{"formula": "Ag1 Br1 Sr1 Te1", "sg": "P4/nmm", "case": "same cell size and shape as SrAgTeCl", "xc": "r²SCAN", "calculated E_gap [eV]": 2.01}